First-principles data

free-standing fluorite-type CeO2 (Fm-3m) nanosheet with (110) faces and 8 cation layers, HCl coverage of 2 per 42 Å² on each side; r2SCAN+rVV10 (remark: not checked against measurements; sensitive to the arrangement of H); mean bond length of Cl bound to 1 cation (at the face with the higher vacuum level) 2.67 Å; mean Bader charge of Cl bound to 1 cation (at the face with the higher vacuum level) -0.66 e; ⟨dM–Cl⟩ for μ_3-Cl at the higher-E_vac surface 2.92 Å; mean Bader charge on Cl atoms coordinated to 3 cations on the higher-vacuum-level face -0.67 e; ⟨dM–O⟩ for μ_3-O at the higher-E_vac surface 2.25 Å; mean Bader charge on O atoms coordinated to 3 cations on the higher-vacuum-level face -1.13 e
freestanding HfO2 membrane with (111) faces and 5 cation layers, derived from the monoclinic P21/c polymorph, HCl coverage of 3 per 49 Å² on each side; r2SCAN+rVV10 (remark: not checked against measurements); average bond distance of surface chlorine coordinated by 1 cation 2.47 Å; mean Bader charge on surface chlorine atoms coordinated to 1 cation -0.66 e; mean surface M–(μ_3-O) bond distance 2.08 Å; ⟨q_Bader⟩ of surface O_3c -1.29 e; mean surface M–(μ_4-O) bond distance 2.19 Å; ⟨q_Bader⟩ of surface O_4c -1.34 e